First-principles data

According to DFT-PBEsol, ordered Cs0.5Rb0.5NaS [P4mm, No. 99] has a cell volume per atom of 28.3 Å³ per atom.
At the DFT-r2SCAN level, FrK3I4 [Cmmm, No. 65] shows a hole conductivity effective mass (directional harmonic mean) of 1.230 m₀.
According to DFT-HSE06, Na2MgSiSe4 [I-42m, No. 121] has a calculated VBM–CBM gap of 3.15 eV.
According to GLLB-SC, HfZrPtS6 [P3m1, No. 156] (under biaxial strain of +2.25% in the (0001) plane) has a calculated VBM–CBM gap of 1.53 eV.
At the PET-OMAD-S (machine-learned potential) level, Y2ZrScP2 [Immm, No. 71] (under biaxial strain of +0.8% in the (001) plane) (remark: without LO-TO splitting) shows a top zone-centre optical mode of 267 cm-1.
At the HISS level, Cs4AuCuAs2 [C2/m, No. 12] (+0.75% [100] uniaxial strain) shows a calculated VBM–CBM gap of 1.70 eV.
According to DFT-HSE06, SrCaGe2Se4 [P2/m] (+2.4% biaxial strain in the (001) plane, other dimensions held) has a calculated VBM–CBM gap of 1.94 eV.
At the PET-OMAD-S (machine-learned potential) level, AlIrF6 [R-3] shows a cell volume per atom of 11.6 Å³ per atom.
At the DFT-r2SCAN level, Au2HgSiTe4 [I-42m, No. 121] shows a cell volume per atom of 31.0 Å³ per atom.
According to SevenNet-l3i5 (machine-learned potential), Ti3TaCN3 [P4/mmm] has a modulus of rigidity (Hill average) of 136.6 GPa, an isotropic Young's modulus in the Voigt–Reuss–Hill (VRH) scheme of 350.7 GPa, an elastic stiffness coefficient c11 of 507.2 GPa, an elastic stiffness coefficient c12 of 159.6 GPa, an elastic stiffness coefficient c13 of 144.3 GPa and an elastic stiffness coefficient c33 of 523.7 GPa.
According to vdW-DF3-opt2, V5Cr3 [R32] has a cell volume per atom of 12.6 Å³ per atom.
At the TASK level, HgTl2PbCl4 [C2/m, No. 12] (under biaxial strain of -1% in the (100) plane) shows a calculated direct band gap of 4.012 eV.